[r2SCAN ΔSCF] amorphous In-Zn oxide (In:Zn = 1:5), Zn atom (neighbours O at 1.91, 1.96 and 2.00 Å; H at 1.70 Å; nearest metal Zn at 2.84 Å; 1.7 Å from the defect) at an O vacancy holding two H (charge +2; as one H on metal and a hydroxyl; the missing O was bonded to 1 In and 3 Zn; nearest metals Zn at 1.9 Å, Zn at 2.2 Å, In at 2.3 Å, Zn at 2.8 Å and Zn at 3.1 Å) (remark: not checked against measurements; a learned potential made the glass; without the cell's charged background, about 0.2 eV higher per unit of positive charge): Zn 2p binding energy relative to the average for zinc in the defect-free film = 0.35 eV
[LAK ΔSCF on r2SCAN geometries] amorphous phase of In-Ga-Zn-O with 1:1:4 cation stoichiometry, random atom, defect-free (remark: not checked against measurements; a learned potential made the glass): lowest Zn 2p core-level shift among 8 sites, relative to the mean Zn 2p binding energy of the defect-free film = -0.23 eV, Zn 2p core-level binding energy shift relative to the Zn average in the defect-free film (maximum over 8 sites) = 0.47 eV, 1σ of the Zn 2p CLS (N = 8 sites) = 0.22 eV
[LAK ΔSCF on r2SCAN geometries] amorphous In-Zn mixed oxide with a molar In-to-Zn ratio of 1:1, Zn atom (with a share of the trapped electrons; neighbours O at 1.82, 1.87 and 1.90 Å; nearest metal Zn at 2.89 Å; 3.33 Å from the defect) at an O vacancy (charge 0; the missing O was bonded to 3 In and 1 Zn; nearest metals Zn at 1.8 Å, In at 2.0 Å, In at 2.5 Å, In at 2.7 Å and Zn at 2.8 Å) (remark: not checked against measurements; a learned potential made the glass): Zn 2p binding energy relative to the average for zinc in the defect-free film = 0.33 eV
[LAK ΔSCF on r2SCAN geometries] amorphous phase of In-Ga-Zn-O with 1:2:1 cation stoichiometry, Zn atom (neighbours O at 1.91, 1.94, 2.06 and 2.10 Å; nearest metal Zn at 2.77 Å; 3.77 Å from the defect) at interstitial H (charge +1; as a hydroxyl; nearest metals Ga at 2.5 Å, Ga at 2.5 Å, In at 2.6 Å, Ga at 2.9 Å and Ga at 3.3 Å) (remark: not checked against measurements; a learned potential made the glass; without the cell's charged background, about 0.2 eV higher per unit of positive charge): Zn 2p binding energy relative to the average for zinc in the defect-free film = 0.29 eV
[r2SCAN ΔSCF] InGaZnO4 with an amorphous structure, Zn atom (neighbours O at 1.90, 2.11, 2.12, 2.14 and 2.18 Å; nearest metal Ga at 2.82 Å), defect-free, quenched sample 2 (remark: not checked against measurements; a learned potential made the glass): Zn 2p binding energy relative to the average for zinc in the defect-free film = 0.00 eV
[r2SCAN ΔSCF] amorphous Ga-Zn oxide (Ga:Zn = 1:1), Zn atom (with a share of the trapped electrons; neighbours O at 1.98, 2.00 and 2.00 Å; nearest metal Ga at 2.33 Å; 4.2 Å from the defect) at interstitial H (charge -1; as a hydroxyl; nearest metals Zn at 2.3 Å, Ga at 2.3 Å, Ga at 2.5 Å, Ga at 3.2 Å and Zn at 3.3 Å) (remark: not checked against measurements; a learned potential made the glass; it may ionize in a larger cell; metals trap two of the electrons, and in HSE06 such forms are almost never as stable as charge +1; includes a lasting rearrangement of the glass; without the cell's charged background, about 0.2 eV higher per unit of positive charge): Zn 2p binding energy relative to the average for zinc in the defect-free film = -0.58 eV
[LAK ΔSCF on r2SCAN geometries] amorphous Ga-Zn mixed oxide with a molar Ga-to-Zn ratio of 1:2, Zn atom (with a share of the trapped electrons; neighbours O at 2.05, 2.14 and 2.14 Å; nearest metal Ga at 2.46 Å; 2.31 Å from the defect) at interstitial H (charge -1; as a hydroxyl; nearest metals Ga at 2.3 Å, Zn at 2.3 Å, Zn at 2.4 Å, Zn at 2.6 Å and Zn at 2.7 Å) (remark: not checked against measurements; a learned potential made the glass; metals trap two of the electrons, and in HSE06 such forms are almost never as stable as charge +1; includes a lasting rearrangement of the glass; without the cell's charged background, about 0.2 eV higher per unit of positive charge): Zn 2p binding energy relative to the average for zinc in the defect-free film = -0.17 eV
[PBEsol ΔSCF on r2SCAN geometries] wurtzite zinc monoxide (P6_3mc), oxygen vacancy defect neighboring sodium substituting for zinc, charge -1, atom: Zn with 3 O at 2.01 to 2.03 Å and 2 Zn at 2.72 to 2.73 Å, 1.7 Å from the defect (remark: such values missed their lab check, which had only other elements): Zn 2p core-electron binding energy shift (ΔCEBE) relative to the pristine lattice = -0.04 eV
[LAK ΔSCF on r2SCAN geometries] amorphous In-Ga-Zn oxide (In:Ga:Zn = 2:1:2), Zn atom (with a share of the trapped electrons; neighbours O at 1.94, 2.00 and 2.04 Å; nearest metal Zn at 2.46 Å; 4.22 Å from the defect) at interstitial H (charge -1; as a hydroxyl; nearest metals Ga at 2.4 Å, Zn at 2.4 Å, Zn at 2.6 Å, Zn at 2.7 Å and Zn at 2.9 Å) (remark: not checked against measurements; a learned potential made the glass; metals trap two of the electrons, and in HSE06 such forms are almost never as stable as charge +1; includes a lasting rearrangement of the glass; without the cell's charged background, about 0.2 eV higher per unit of positive charge): Zn 2p binding energy relative to the average for zinc in the defect-free film = 0.04 eV
[HSE06 ΔSCF on r2SCAN geometries] amorphous In-Ga-Zn oxide (In:Ga:Zn = 5:1:6), Zn atom (neighbours O at 1.91, 1.94 and 2.01 Å; H at 1.68 Å; nearest metal Zn at 2.91 Å; 1.68 Å from the defect) at interstitial H (charge -1; as H on metal; nearest metals Zn at 1.7 Å, In at 2.0 Å, In at 2.8 Å, In at 3.0 Å and Zn at 3.1 Å) (remark: not checked against measurements; a learned potential made the glass; usually not the lowest form at this charge; without the cell's charged background, about 0.2 eV higher per unit of positive charge): Zn 2p binding energy relative to the average for zinc in the defect-free film = -0.11 eV
[LAK ΔSCF on r2SCAN geometries] amorphous phase of In-Ga-Zn-O with 5:1:3 cation stoichiometry, Zn atom (with a share of the trapped electrons; neighbours O at 1.89, 2.01 and 2.03 Å; nearest metal In at 2.64 Å; 3.81 Å from the defect) at interstitial H (charge -1; as a hydroxyl; nearest metals Ga at 2.4 Å, Ga at 2.5 Å, In at 2.6 Å, Zn at 3.0 Å and In at 3.1 Å) (remark: not checked against measurements; a learned potential made the glass; it may ionize in a larger cell; metals trap two of the electrons, and in HSE06 such forms are almost never as stable as charge +1; includes a lasting rearrangement of the glass; without the cell's charged background, about 0.2 eV higher per unit of positive charge): Zn 2p binding energy relative to the average for zinc in the defect-free film = -0.17 eV
[r2SCAN ΔSCF] amorphous phase of In-Ga-Zn-O with 2:2:1 cation stoichiometry, Zn atom (neighbours O at 1.93, 2.02, 2.10, 2.10 and 2.21 Å; nearest metal Zn at 2.67 Å), defect-free, quenched sample 4 (remark: not checked against measurements; a learned potential made the glass): Zn 2p binding energy relative to the average for zinc in the defect-free film = -0.08 eV